Formula  Case  Theory  Remark  Result
initially clean Cu(111) surface with H at a coverage of 6.1 × 10¹⁴ cm⁻²  recoil ejection of CuH from the surface, outward normal recoil on the CuH moiety as a whole, bridging ligands shared with neighbours included, surface coordination 9 Cu-Cu/1 Cu-H/2 H-Cu, Cu 0.94 Å down from the highest atom, 0.66 nm² surface cell, 0 K, 5.365 eV, one trajectory, ejecta defined as the kicked atoms with ligands still bound, less any that have separated  r²SCAN molecular dynamics  -  magnetization inside the outgoing fragment's atomic spheres at 134.82 fs 0.24 μ_B; magnetization inside the outgoing fragment's atomic spheres at 178.82 fs 0.30 μ_B
initially bare amorphous HfO2, then modified (O replaced by 2 Cl: 2.5 per nm²)  recoil ejection of HfCl from the surface, kick along the outward normal to the group HfCl as a whole with ligands that it shared with its neighbours, which has 3 Hf-O, 3 Hf-Cl and 1 Cl-Hf bonds to the surface and whose Hf lies 3.63 Å below the highest atom, 1.19 nm² cell at 0 K, one trajectory after a recoil of 19.79 eV, the departing fragment being the kicked atoms with any ligands that hung on them, less any that have broken away  r²SCAN molecular dynamics  may be off, as the trajectory didn't conserve energy well; a learned potential made the glass  magnetization inside the outgoing fragment's atomic spheres at 13.94 fs 0.00 μ_B; magnetization inside the outgoing fragment's atomic spheres at 25.82 fs 0.00 μ_B; magnetization inside the outgoing fragment's atomic spheres at 40.99 fs 0.00 μ_B; magnetization inside the outgoing fragment's atomic spheres at 58.67 fs 0.00 μ_B; magnetization inside the outgoing fragment's atomic spheres at 79.24 fs 0.00 μ_B; magnetization inside the outgoing fragment's atomic spheres at 103.26 fs 0.00 μ_B